Simulation summary

r2SCAN gives rhombohedral HfSnO4 (R-3m, no. 166) a unit-cell parameter a of 3.527 angstrom, a unit-cell edge length c of 18.02 angstrom, a density of 9.268 g cm⁻³ and a mean nearest-neighbour distance of 2.174 angstrom.
r2SCAN gives MgScS2I (I-4m2) (-1.5% biaxial strain in the (001) plane) a unit-cell parameter a of 4.205 angstrom, a unit-cell edge length c of 14.98 angstrom, a density of 3.265 g cm⁻³, a mean nearest-neighbour distance of 2.562 angstrom, a minimum distance from S to its nearest neighbors of 2.456 angstrom and a longest center-to-vertex distance in the S coordination polyhedron of 2.465 angstrom.
PBEsol predicts that BaCaNb2O6 (P4/mmm) has a unit-cell parameter a of 4.027 angstrom, a unit-cell edge length c of 8.044 angstrom, a density of 5.845 g cm⁻³, a mean nearest-neighbour distance of 2.165 angstrom, a minimum distance from Ca to its nearest neighbors of 2.789 angstrom and a longest center-to-vertex distance in the Ca coordination polyhedron of 2.848 angstrom.
PBE gives tetragonal germanium (P43212, no. 96) (under uniaxial strain of -0.75% in the [110] direction) a unit-cell parameter a of 6.003 angstrom, a unit-cell edge length c of 7.176 angstrom, a density of 5.598 g cm⁻³, a mean nearest-neighbour distance of 2.519 angstrom, a minimum distance from Ge to its nearest neighbors of 2.518 angstrom and a longest center-to-vertex distance in the Ge coordination polyhedron of 2.550 angstrom. As measured, Ge (γ, tP12, P43212) has a density of 5880 kg/m³ (metastable, decompressed from high pressure). As measured, unstrained Ge (γ-Ge, tetragonal, P43212) has a = 5.93, c = 6.98 Å (decompressed from β-Ge).
PBEsol predicts that orthorhombic TaW (Cmmm, no. 65) ((100) in-plane biaxial strain of -2.4%) has a unit-cell parameter a of 3.287 angstrom, a b lattice parameter of 4.463 angstrom, a unit-cell edge length c of 4.400 angstrom, a density of 18.77 g cm⁻³, a mean nearest-neighbour distance of 2.746 angstrom and a minimum distance from Ta to its nearest neighbors of 2.746 angstrom.
PBE+U gives trigonal NaVSeO4 (P-3m1, no. 164) a unit-cell parameter a of 5.943 angstrom and a unit-cell edge length c of 6.319 angstrom.
LDA gives orthorhombic NbRu2IrO8 (Cmm2, no. 35) (under uniaxial strain of -1% in the [001] direction) a unit-cell parameter a of 6.438 angstrom, a b lattice parameter of 6.564 angstrom, a unit-cell edge length c of 5.987 angstrom, a density of 8.076 g cm⁻³, a mean nearest-neighbour distance of 1.943 angstrom and a minimum distance from Ru to its nearest neighbors of 1.908 angstrom.
PBEsol gives Ga6N5P (P3m1) a unit-cell parameter a of 3.273 angstrom, a unit-cell edge length c of 16.29 angstrom, a density of 5.706 g cm⁻³, a mean nearest-neighbour distance of 1.979 angstrom, a minimum distance from Ga to its nearest neighbors of 1.940 angstrom and a longest center-to-vertex distance in the Ga coordination polyhedron of 1.985 angstrom.